{"compound": "Al₄GaPSb₄", "space_group": "R3m", "method": "MACE-MPA-0 (machine-learned potential)", "lowest optical phonon at the zone centre (negative if imaginary) [cm⁻¹]": 36.58}
{"compound": "AlNaSe₃SnTe", "space_group": "P1", "system": "pressure: 4 GPa", "method": "DFT-PBEsol", "lowest optical phonon at the zone centre (negative if imaginary) [cm⁻¹]": 46.83, "mean electronic relative permittivity": 8.528, "long-wavelength refractive index (mean over directions)": 2.920}
{"compound": "AuNb₅", "space_group": "P4/mmm", "method": "PET-OMat-S (machine-learned potential)", "lowest optical phonon at the zone centre (negative if imaginary) [cm⁻¹]": 58.56}
{"compound": "AuPt₂Zn₃", "space_group": "P4/mmm", "system": "pressure: 3 GPa", "method": "DFT-r2SCAN", "lowest optical phonon at the zone centre (negative if imaginary) [cm⁻¹]": 46.95}